PBEsol predicts that a (100)-oriented orthorhombic CSi₅ surface (space group Imm2, no. 44) (t_film = 3.5 Å) has a surface energy γ of 1.12 J m⁻². SevenNet-l3i5 (machine-learned potential) predicts that a neutral missing O atom (v_O) (next to 2 Al and 1 Sc) in monoclinic AlGaO₆Sc₂ (space group Cm, no. 8) (30-atom supercell, referenced to the pure elements) has an energy of formation of 6.04 eV. HSE06 predicts that a (010)-oriented monoclinic AsBaBr surface (space group Cc, no. 9) (t_film = 9.8 Å) (remark: doubtful: the cells may differ in a second way, such as a distortion that only some of them made, so their differences needn't come from the stated change) has a calculated smallest direct gap of 0.926 eV. LDA predicts that normal spinel Mg₂O₄Ti has a calculated width of the largest electronic gap close to E_F of 4.568 eV and a calculated gap between the highest occupied and lowest unoccupied levels of 4.568 eV.